Computed values

crystal & symmetry & case & theory & remark & result \\
\hline
Pb2Sn2MgS5 & R3m & at a pressure of 4 GPa & DFT-LDA & - & density of states within about 0.2 eV of the Fermi energy 0.030 states/eV per atom \\
ordered Hf1.5Ti0.5N & Amm2 & (001)-plane biaxial strain: +1% & GGA-PBEsol & - & density of states within about 0.2 eV of the Fermi energy 0.449 states/eV per atom; E(ε) − E(0) 4.048 meV/atom; mean biaxial stress (tension positive) 4.570 GPa \\
YMn2C2 & I4/mmm & - & LDA+SOC & - & density of states within about 0.2 eV of the Fermi energy 0.904 states/eV per atom; maximum local spin moment 0.289 Bohr magnetons; maximum absolute site-resolved orbital moment m_orb 0.004 Bohr magnetons \\
CaIr5 & P6/mmm & on the lattice of CaCo5 & r²SCAN & - & density of states within about 0.2 eV of the Fermi energy 0.947 states/eV per atom \\
Y6C2N & C2/m & +3% biaxial strain in the (010) plane, other dimensions held & r²SCAN & - & density of states within about 0.2 eV of the Fermi energy 0.733 states/eV per atom; E(ε) − E(0) 20.56 meV/atom; mean biaxial stress (tension positive) 4.609 GPa \\
TiV2N & P4/nmm & - & r2SCAN+SOC & - & density of states within about 0.2 eV of the Fermi energy 0.715 states/eV per atom \\
A15 V3Ge & Pm-3n & - & HISS & - & density of states within about 0.2 eV of the Fermi energy 0.729 states/eV per atom \\
LaLi5 & F-43m & - & optB86b-vdW & doubtful: the average over energy may be far from the value at the Fermi level itself, and can even change the other way & density of states within about 0.2 eV of the Fermi energy 0.660 states/eV per atom \\
AgCu & P4/mmm & +2% uniaxial strain along [100], other dimensions held & GGA-PBEsol & - & density of states within about 0.2 eV of the Fermi energy 0.289 states/eV per atom; E(ε) − E(0) 2.276 meV/atom \\
SnTiSe2Te2 & P3m1 & at a pressure of 1.5 GPa & DFT-LDA & - & density of states within about 0.2 eV of the Fermi energy 0.356 states/eV per atom \\
Zr4ZnSnC2 & P-6m2 & constrained to the Ta4ZnSnC2 lattice & GGA-PBEsol & - & density of states within about 0.2 eV of the Fermi energy 0.600 states/eV per atom \\
V5CrFe4 & P4/mmm & - & rVV10 & - & density of states within about 0.2 eV of the Fermi energy 1.114 states/eV per atom; maximum local spin moment 1.026 Bohr magnetons \\
HfTa3Zr4 & Cmmm & - & GGA-PBEsol & - & density of states within about 0.2 eV of the Fermi energy 1.532 states/eV per atom \\
GdRhGa & Cmcm & - & r²SCAN & - & density of states within about 0.2 eV of the Fermi energy 0.451 states/eV per atom; spin polarization around the Fermi energy 9.69 %; maximum local spin moment 6.900 Bohr magnetons \\
Cr3Re4 & I4/mmm & shear strain of +1.5% between the [100] and [001] directions & MGGAC & - & density of states within about 0.2 eV of the Fermi energy 0.911 states/eV per atom \\
Pd4Ag5 & C2/m & -0.75% biaxial strain in the (001) plane & GGA-PBEsol & - & density of states within about 0.2 eV of the Fermi energy 0.350 states/eV per atom; E(ε) − E(0) 1.083 meV/atom; mean biaxial stress (tension positive) -1.486 GPa \\
Pt5Ni2 & I4/mmm & uniaxially strained by +0.5% along [110] & GGA-PBEsol & - & density of states within about 0.2 eV of the Fermi energy 1.727 states/eV per atom; spin polarization around the Fermi energy -14.52 %; maximum local spin moment 0.596 Bohr magnetons; E(ε) − E(0) 0.193 meV/atom; uniaxial stress σ (positive in tension) 0.917 GPa \\
Cu3Sn & P63/mmc & - & OFR2 & doubtful & density of states within about 0.2 eV of the Fermi energy 0.290 states/eV per atom \\
Mn6In2N & P4/mmm & - & r²SCAN & - & density of states within about 0.2 eV of the Fermi energy 0.600 states/eV per atom; spin polarization around the Fermi energy -55.69 %; maximum local spin moment 3.693 Bohr magnetons \\
Ti2Rh4Ni2B & I4/mmm & uniaxially strained by +2% along [110] & r²SCAN & - & density of states within about 0.2 eV of the Fermi energy 0.646 states/eV per atom; E(ε) − E(0) 3.543 meV/atom; uniaxial stress σ (positive in tension) 4.526 GPa \\
Fe5Sn & P-3m1 & - & HSE & - & density of states within about 0.2 eV of the Fermi energy 0.191 states/eV per atom; spin polarization around the Fermi energy 14.56 %; maximum local spin moment 2.944 Bohr magnetons \\
PtAu4Li4 & I4/mmm & - & r²SCAN & - & density of states within about 0.2 eV of the Fermi energy 0.231 states/eV per atom \\
La2CuAu3Pb4 & P-4m2 & constrained to the La2CuAu3Sn4 lattice & SCAN+rVV10 & doubtful & density of states within about 0.2 eV of the Fermi energy 0.324 states/eV per atom \\
CrRuTe & Cmcm & at a pressure of 4 GPa & HSE06+D3(BJ) & - & density of states within about 0.2 eV of the Fermi energy 0.616 states/eV per atom \\